Computed values

bixbyite In2O3, point defect Te_O, net spin 1 μB at charge +3 and 0 μB at charge +2, in a metastable form at charge +3 by HISS (remark: it has rearranged away from the named sites; one charge is never the lowest (negative U); one vibration describes it poorly; such barriers missed their lab check, and real ones can be far lower) → classical capture barrier from the configuration-coordinate curves (electron capture at charge +3) 0.64 eV, Marcus capture barrier (electron capture at charge +3) 0.37 eV
V_O–2H complex near the o-Hf0.5Zr0.5O2(100)/a-SiO2 interface, 1.8 Å into the orthorhombic Hf0.5Zr0.5O2 from interface 1 by TASK (remark: one site in one model; a metastable level in HSE06; a nearby site is lower; a lower state of another sort isn't counted; the same calculation in HSE06 missed its lab check) → transition level above valence band of orthorhombic Hf0.5Zr0.5O2 (+2/+1) 4.23 eV
P4̅m2 InAlP2 with Si at 1.4×10²¹ cm⁻³ on 6.25% of P sites, ordered alloy, periodic array of neutral dopants, at the undoped r2SCAN lattice, no spin-orbit coupling by TASK on r²SCAN geometries (remark: the same calculation in HSE06 missed its lab check) → optical effective mass (undoped host with as many holes in rigid bands) 0.676 m_e, unscreened plasma energy (undoped host with as many holes in rigid bands) 1.67 eV
tetragonal rutile SnO2, point defect Ru_Sn, charge 0, spin 1, about D2h symmetry, nucleus: Ru with 6 O at 1.98 to 2.01 Å, part of the defect and with the most spin by DD-PBE0 on HSE06 geometries (remark: transition-metal guests' couplings missed their lab check; the orbital term is left out, and may be large) → isotropic ¹⁰¹Ru hyperfine coupling a 82.3 MHz, axial ¹⁰¹Ru hyperfine coupling b (A∥ = a + 2b) -19.2 MHz
a-In-Zn-O (cation ratio In:Zn = 5:1), In atom (bonded to 6 O at 2.03 to 2.35 Å), defect-free, quenched sample 6 by LAK on r²SCAN geometries (remark: such values missed their lab check, which had only other elements; a learned potential made the glass) → quadrupole coupling C_Q of ¹¹⁵In -246 MHz
surface-fluorinated monoclinic HfO2(-111) (F areal density 18.3 nm⁻²), one impact of a neutral 50 eV Ne atom, incident along the normal, on a line that passes 1.14 Å from F 1.0 Å above the top and 1.30 Å from Hf 0.5 Å below the top, slab at 0 K by RPBE on r²SCAN geometries (remark: not checked against measurements; one trajectory, not a mean) → lasting energy change (of the relaxed slab holding the Ne and whatever left it, at rest, over the untouched slab and the free projectile) 0.48 eV
bare Co(0001) facet, reaction OH* → O* + H* (ligand's decomposition on a metal; following H2O → OH* + H), 0.84 nm² cell by rev-vdW-DF2//r²SCAN+rVV10 (remark: not checked against measurements) → reaction energy -0.14 eV
diamond-cubic Ge in Fd-3m, Si on Ge's site next to interstitial H, at the measured lattice, charge 0, spin 1/2, about C3v symmetry, nucleus: Ge with 1 H at 1.74 Å and 3 Ge at 2.41 to 2.42 Å, with the most spin by HSE06 (remark: this charge is never the stable one; probably depends on the cell's size) → net spin on the atom (in its Voronoi cell) 0.216 electrons, net s spin on the atom (in its PAW sphere) 0.023 electrons, net p spin on the atom (in its PAW sphere) 0.136 electrons, net d spin on the atom (in its PAW sphere) -0.001 electrons
a-In-Zn-O (cation ratio In:Zn = 1:3), Zn atom (bonded to 4 O; 3.15 Å from the defect) at an O vacancy holding two H (charge 0; as two H on metals; the missing O was bonded to 4 Zn; nearest metals Zn at 1.7 Å, Zn at 2.0 Å, Zn at 2.5 Å, Zn at 3.1 Å and Zn at 3.4 Å) by r2SCAN (remark: not checked against measurements; a learned potential made the glass; includes a lasting rearrangement of the glass; with the core hole its sign may differ) → initial-state Zn 1s binding-energy shift (relative to its element's mean in the defect-free film) -0.33 eV, initial-state Zn 1s binding-energy shift (relative to the same atom without the defect) 0.15 eV
elementary step Al(CH3CH(CH2)CH3)2(Me-amd)* → Al(CH3CH(CH2)CH3)2* + Me-amd* on the mixed Al/Ru termination of RuAl(110), Me-amd: N,N'-dimethylacetamidinate by optB88-vdW//rev-vdW-DF2 (remark: the same calculation in rev-vdW-DF2 missed its lab check) → activation barrier from the adsorbed reactant 0.49 eV, energy of the transition state relative to the gas-phase reactant -2.09 eV
Ir(111) with no preadsorbed species, band of the antisymmetric C-H stretch of CH3 bonded to Al and Ir (the higher in wavenumber of 2 such; one mode per cell) at the reacting site before the step Cl* + AlMe2* → AlMe2Cl (earlier: AlMe2Cl monomer dissociates at its bond to Cl), 1.0 nm² cell by PBEsol → mean length of the stretching bonds 1.104 Å
cubic CaO in Fm-3m, #225, in shear on (001) along [110], other stresses relaxed by r2SCAN → stiffness of the softest long-wavelength acoustic wave (at 24.5% shear strain) 11.4 GPa
α-cristobalite SiO2(101) with 4.9 NH2 per nm², reaction N-H* + BCl3 → N-BCl2* + HCl (first ligand exchange), 1.63 nm² cell by HSE06-D3(BJ)//r²SCAN+rVV10 with a ωB97M-V cluster correction (remark: r2SCAN+rVV10 missed its lab check on barriers; the surface is metastable, as it has a lower form) → activation barrier (from the adsorbed state) 0.75 eV, transition-state energy (relative to the separated reactants) -0.93 eV, reverse barrier (from the adsorbed products) 0.18 eV, overall barrier (largest rise from any state to a later one, desorption included) 0.99 eV
gaseous V(NCO)4⁺, singlet, cation of: tetrakis(isocyanato)vanadium by ωB97X-D3(BJ) → V-N distance (center to ligand) 1.749 Å, smallest N-V-N angle 109 degrees, largest N-V-N angle 110 degrees
bare Mo(110), band of the C-H stretch of CH bonded to two C and two Mo (the higher in wavenumber of 2 such; one mode per cell) at the reacting site after the step aniline → NHPh* + H* (aniline dissociates at a bond to H), 1.1 nm² cell by rev-vdW-DF2 (remark: the product may have lower forms) → mean length of the stretching bonds 1.096 Å
InSb (space group F-43m) doped with 9.0×10²⁰ cm⁻³ Mg occupying 6.25% of the In sublattice, periodic array of neutral dopants, at the undoped r2SCAN+rVV10 lattice, no spin-orbit coupling by HSE06 on r²SCAN geometries (remark: not checked against measurements) → Fermi level below the valence band edge (undoped host with as many holes in jellium) 0.316 eV